DFT results

Formula & Symmetry & Theory & Magnetic moment [μB per atom] \\
\hline
Cs$_2$CdHfS$_4$ & Fddd & PBE & 0.00 \\
KCrCl$_3$ & Pnma & r2SCAN+U & 0.80 \\
Cd$_2$NiWO$_6$ & R$\bar{3}$ & r2SCAN+U & 0.00 \\
Zr$_2$Cu & C2/m & r²SCAN & 0.00 \\
BaPbAu$_2$Se$_4$ & I222 & r2SCAN+rVV10 & 0.00 \\
YScO$_3$ & R$\bar{3}$ & r²SCAN & 0.00 \\
MnFeIn$_2$O$_6$ & P$\bar{6}$m2 & r2SCAN+U & 0.00 \\
LiAcSi & P6$_3$/mmc & r²SCAN & 0.00 \\